Computed values

Q: What does r²SCAN+rVV10//rev-vdW-DF2 give for N2H4 adsorbed on Mo(110) precovered with 2.3 acac per nm² (1.75 nm² cell, acac: acetylacetonate) (remark: the same calculation in rev-vdW-DF2 missed its lab check on clean surfaces; the layer has a lower arrangement that the search missed)?
A: The E_ads (negative if bound) is -1.83 eV.

Q: What does RPBE//rev-vdW-DF2 give for NH3 on Ru(0001) with 3.9 preadsorbed C2H5 per nm² (in-plane cell area 1.02 nm²) (remark: the same calculation in rev-vdW-DF2 missed its lab check on clean surfaces)?
A: The E_ads (negative if bound) is -0.05 eV and the change in adsorbate binding energy from the clean surface (positive = weakened, negative = strengthened) is 0.59 eV.

Task: estimate the r²SCAN+rVV10//rev-vdW-DF2 result for N2* on hfac-precovered Ir(111) (1.9 hfac/nm²) (1.61 nm² cell, hfac: hexafluoroacetylacetonate) (remark: the same calculation in rev-vdW-DF2 missed its lab check on clean surfaces).
Answer: E_ads (negative if bound) -0.62 eV

Task: estimate the rev-vdW-DF2 result for Rh(hfac)(CO)2 adsorbed on Rh(211) precovered with 4.5 Si per nm² (1.78 nm² cell, hfac: hexafluoroacetylacetonate) (remark: this method missed its lab check on clean surfaces).
Answer: E_ads (negative if bound) -3.40 eV

Q: What does r²SCAN+rVV10 give for Ru(EtCp)2 adsorbed on hydroxylated monoclinic HfO2(-111), with 2.3 terminal OH, 2.3 bridging OH and 2.3 H2O per nm² (adsorbed without dissociation, 0.76/nm²) (remark: not checked against measurements)?
A: The adsorption energy E_ads (negative = exothermic) is -0.95 eV.